Simulation summary

r2SCAN meta-GGA gives Sc2Ni3IrGe4 in P-4m2 a states at the Fermi level of 0.42 per eV per atom.